{"compound": "amorphous mixed oxide of indium, gallium and zinc in the atomic proportions 4:1:1", "system": "In atom (with a share of the trapped electrons; neighbours O at 2.13, 2.18 and 2.21 Å; nearest metal In at 2.74 Å; 2.69 Å from the defect) at interstitial H (charge -1; as a hydroxyl; nearest metals Ga at 2.5 Å, In at 2.6 Å, In at 2.7 Å, Ga at 2.8 Å and In at 3.1 Å)", "method": "LAK on r2SCAN geometries", "remark": "such values missed their lab check, which had only other elements; a learned potential made the glass; metals trap two of the electrons, and in HSE06 such forms are almost never as stable as charge +1; includes a lasting rearrangement of the glass", "quadrupole coupling constant C_Q of ¹¹⁵In [MHz]": 366, "electric-field-gradient (EFG) asymmetry η": 0.42}
{"compound": "LiAuSn", "space_group": "No. 194", "system": "crystal structure from r2SCAN", "method": "r2SCAN with spin–orbit coupling", "Sharvin conductance per unit area through the (0001) plane [×10¹⁵ S/m²]": 0.576, "Sharvin conductance per unit area through the (101̄0) plane [×10¹⁵ S/m²]": 0.473, "Sharvin conductance per unit area through the (112̄0) plane [×10¹⁵ S/m²]": 0.470, "Sharvin conductance per unit area through the (101̄1) plane [×10¹⁵ S/m²]": 0.555}
{"compound": "amorphous mixed oxide of indium, gallium and zinc in the atomic proportions 1:3:2", "system": "Ga atom (bonded to 4 O; 3.27 Å from the defect) at interstitial H (charge +1; as a hydroxyl; nearest metals Ga at 2.5 Å, In at 2.6 Å, Zn at 2.7 Å, Ga at 2.9 Å and Ga at 3.3 Å)", "method": "r²SCAN", "remark": "such values missed their lab check; a learned potential made the glass", "⁷¹Ga quadrupole coupling C_Q (eQV_zz/h) [MHz]": 17.4, "electric-field-gradient (EFG) asymmetry η": 0.45}
{"compound": "amorphous mixed oxide of indium, gallium and zinc in the atomic proportions 10:1:1", "system": "O atom (bonded to 3 In and 1 Zn; 3.91 Å from the defect) at an O vacancy (charge 0; the missing O was bonded to 3 In; nearest metals In at 2.0 Å, In at 2.1 Å, In at 2.3 Å, In at 2.9 Å and Zn at 3.2 Å)", "method": "r²SCAN", "remark": "such values missed their lab check; a learned potential made the glass; it may ionize in a larger cell", "¹⁷O quadrupolar coupling constant C_Q [MHz]": 2.19, "electric-field-gradient (EFG) asymmetry η": 0.60}
{"compound": "gas-phase MoOCl₃ + SiH₂ → MoO(SiH₂Cl)Cl₂ insertion intermediate", "system": "doublet, with both the old and the new bonds", "method": "PBE0-D3(BJ)//ωB97X-D3(BJ)", "remark": "not checked against measurements", "ΔH_298 with respect to the isolated reactants [kJ/mol]": -234.8}
{"compound": "the gas-phase reaction Hf(MeCp)2(CH3)2 + HOSiH2OSiH2OH → Hf(OSiH2OSiH2OH)(MeCp)(CH3)2 + MeCpH", "system": "path: direct proton transfer from the second OH; second reactant: a molecular model of a pair of neighbouring silanols; surface modeled: silica; MeCpH: 1-methylcyclopentadiene", "method": "ωB97M-V//ωB97X-D3(BJ)", "remark": "not checked against measurements; part of the path wasn't followed, so the barrier may be higher", "singlet TS enthalpy at 298 K with respect to the isolated reactants (step 2 of 2) [kJ/mol]": 37.1}
{"compound": "amorphous SiO2 with 4.1 OH per nm²", "system": "HfCl4 adsorbed on a full inhibitor layer of HCOOH (bound by HCOOH + OH* → CHO2* + H2O; 4.1 per nm²), 1.45 nm² cell", "method": "HSE06-D3(BJ)//r2SCAN+rVV10", "remark": "not checked against measurements; one patch of a glass that a learned potential made; the slab has a lower form", "adsorption energy of the intact molecule, negative when bound [eV]": -1.29}
{"compound": "Pca2₁ Hf₀.₅Zr₀.₅O₂ with 12.5% Dy on cation sites, compensated by vacancies on 3.12% of O sites", "system": "unstressed, one Hf₁₄Zr₁₄Dy₄O₆₂ SQS, uniform polarization inversion, SA-type oxygen displacement across the cation planes, Pbcm structure on the path", "method": "PBEsol", "remark": "not checked against measurements", "transition-state energy for polarization switching, relative to the initial polar state [meV per formula unit]": 163.2, "energy difference between the reversed and initial states at fixed dopant positions [meV per formula unit]": 21.9, "spontaneous polarization Ps (half the switched charge along c) [μC/cm2]": 70.1}
{"compound": "monoclinic β-Ga₂O₃ (C2/m) with 2.78% of the O atoms replaced by I (1.6×10²¹ cm⁻³)", "system": "periodic array of neutral dopants, site beside 3 Ga (1 of them tetrahedral), at the undoped r2SCAN lattice, no spin-orbit coupling", "method": "TASK on r2SCAN geometries", "remark": "the same calculation in HSE06 missed its lab check; forms that distort the whole host were lower", "optical mass for E ∥ a in the rigid-band model of the undoped crystal at matched electron density [m_0]": 0.517, "optical (conductivity) effective mass of electrons in the b direction (undoped host, RBA, same carrier density) [m_0]": 0.482, "rigid-band optical effective mass of the undoped host along c* at the same electron density [m_0]": 0.480}
{"compound": "cubic indium oxide", "system": "interstitial magnesium atom (Mgᵢ), in the q = +2 charge state", "method": "PBEsol", "shortest Mg–O distance around Mg (×3) [Å]": 2.10, "stretching force constant between magnesium and each of its 3 nearest oxygen atoms [eV/Å²]": 1.7, "Mg–O distance (4th to 6th nearest O atoms) [Å]": 2.23, "radial spring constant between magnesium and the 4th to 6th closest oxygen atoms [eV/Å²]": -0.4, "minimum magnesium–indium separation r_min [Å]": 2.64, "spring constant for stretching between magnesium and the closest indium atom [eV/Å²]": 5.6}
{"compound": "the gas-phase dissociative electron attachment e⁻ + CHF2O → HCOF⁻ + F", "system": "parent molecule: difluoromethoxy radical", "method": "PBE0-D3(BJ)//ωB97X-D3(BJ)", "remark": "not checked against measurements", "thermochemical threshold at 0 K [eV]": 1.77}
{"compound": "Y adatom on free-standing DV-graphene", "method": "HSE06+rVV10 on r2SCAN+rVV10 geometries", "remark": "not checked against measurements; leaving the opening costs more", "energy barrier for passing through the monolayer from the landing site [eV]": 2.43}
{"compound": "amorphous InGaZnO₄ quenched at 270 K/ps", "system": "Ga atom (bonded to 4 O; 3.08 Å from the defect) at interstitial H (charge -1; as H on metal; nearest metals In at 1.8 Å, Zn at 2.1 Å, In at 2.8 Å, Ga at 3.1 Å and Zn at 3.3 Å)", "method": "r²SCAN", "remark": "such values missed their lab check; a learned potential made the glass; usually not the lowest form at this charge; includes a lasting rearrangement of the glass", "⁷¹Ga quadrupole coupling C_Q (eQV_zz/h) [MHz]": 20.3, "electric-field-gradient (EFG) asymmetry η": 0.32}
{"compound": "corundum (alumina)", "system": "complex formed by an interstitial hydrogen atom and an oxygen self-interstitial (Hᵢ–Oᵢ), charge 0, spin 1/2, about C1 symmetry, nucleus: Al with 6 O at 1.82 to 2.04 Å, 2.31 Å from the atom with the most spin", "method": "PBEsol on HSE06 geometries", "remark": "this charge is never the stable one; the isotropic part lacks core polarization", "²⁷Al isotropic hyperfine coupling constant [MHz]": -8.89, "axial part b of the aluminum-27 hyperfine interaction (A∥ = A_iso + 2b) [MHz]": 0.92}
{"compound": "an isolated pair of neutral Ca and Mn atoms", "system": "lowest electronic state found, head-on collision, by centre-of-mass energy", "method": "scalar-relativistic r2SCAN", "remark": "not checked against measurements", "minimum interatomic separation R_min in a collision at 1 eV [Å]": 2.006, "minimum interatomic separation R_min in a collision at 3 eV [Å]": 1.682, "minimum interatomic separation R_min in a collision at 10 eV [Å]": 1.409, "minimum interatomic separation R_min in a collision at 30 eV [Å]": 1.168, "minimum interatomic separation R_min in a collision at 100 eV [Å]": 0.907, "minimum interatomic separation R_min in a collision at 300 eV [Å]": 0.694}
{"compound": "Ta₂N (ditantalum nitride)", "space_group": "No. 162", "system": "interstitial hydrogen (Hᵢ) diffusion, (001) in-plane diffusion, highest-lying saddle configuration, hydrogen neighboured by 3 Ta and 1 N", "method": "r²SCAN", "lower vibrational energy ħω of H perpendicular to the migration path (host atoms fixed) [meV]": 203, "upper local-mode energy ħω_⊥ of hydrogen transverse to the path (frozen host) [meV]": 239}
{"compound": "amorphous mixed oxide of indium, gallium and zinc in the atomic proportions 1:1:2", "system": "O atom (bonded to 1 In, 1 Ga and 2 Zn; 3.36 Å from the defect) at interstitial H (charge +1; as a hydroxyl; nearest metals Zn at 2.2 Å, Zn at 2.4 Å, Zn at 2.5 Å, Ga at 2.5 Å and In at 2.7 Å)", "method": "r²SCAN", "remark": "not checked against measurements; a learned potential made the glass; without the cell's charged background, about 0.2 eV higher per unit of positive charge; with the core hole its sign may differ", "O 1s binding energy shift in the initial-state approximation, relative to the O mean in the pristine film [eV]": 0.42, "change in the atom's initial-state O 1s binding energy on introducing the defect [eV]": 0.06}
{"compound": "NiSi (nickel monosilicide)", "space_group": "No. 62", "system": "iron atom occupying a nickel lattice site (FeNi)", "method": "PBEsol on r2SCAN geometries", "remark": "not checked against measurements", "solution energy of Fe relative to bulk Fe and bulk Ni [eV]": 0.04}
{"compound": "unmodified molybdenum (110)", "system": "ordered monolayer of the carboxylic acid C7H6O2 (R-COOH → RCOO* + ½ H2, R = phenyl), coverage 4.77 molecules nm⁻², 2 per surface cell", "method": "rev-vdW-DF2", "remark": "this kind of calculation missed its lab check; such changes were mostly too negative; a carboxylate has bent over, and binds through its carbon too", "ΔWF upon coating [eV]": -1.39}
{"compound": "Be-substituted Zn₀.₆₇Mg₀.₃₃O in the layered hexagonal phase, kept flat, with Be at 16.7% cation-site occupancy", "system": "fully relaxed, single Zn₂₄Mg₁₆Be₈O₄₈ SQS", "method": "PBEsol", "remark": "not checked against measurements", "unit-cell dimension a [Å]": 3.307, "c-axis length [Å]": 4.452}
{"compound": "one Ne atom on free-standing monolayer 1H-WS2 with two S vacancies, one in each face and as close as they can be", "method": "rev-vdW-DF2 on r2SCAN+rVV10 geometries", "remark": "r2SCAN+rVV10 missed its lab check on the few such cases measured", "physical adsorption energy (negative = energetically favorable) [eV]": -0.057}
{"compound": "the gas-phase ion-pair formation e⁻ + SeH(vinyl) → Se(vinyl)⁺ (rearranged) + H⁻ + e⁻", "method": "PBE0-D3(BJ)//ωB97X-D3(BJ)", "remark": "not checked against measurements; a ground state's spin is unsure", "thermochemical threshold at 0 K [eV]": 10.91}
{"compound": "Rh₂Si", "space_group": "No. 62", "system": "off-stoichiometric, +0.2 at.% Si", "method": "r2SCAN + dilute-defect thermodynamics", "remark": "this method missed its lab check on diffusion in compounds; a lower path may exist", "Q_eff (Si vacancy, ∥ c, 300 °C), formation plus migration [eV]": 6.41, "effective activation energy for diffusion along c via the Rh antisite-vacancy pair at 300 °C (formation + migration) [eV]": 10.15, "effective activation energy for divacancy-mediated diffusion along the c axis at 300 °C (formation + migration) [eV]": 4.96}
{"compound": "polar dissociation of an isolated ReO₃Br molecule to ReO₂Br⁺ and O⁻ by electron impact", "method": "CCSD(T)//ωB97X-D3(BJ)", "remark": "not checked against measurements; some of this molecule's thresholds have a large triples correction", "thermochemical threshold at 0 K [eV]": 14.15}